Computed values

According to DFT (PBE), NaBaAs (space group P-62m) has a magnetization M of 0.00 Bohr magnetons per atom.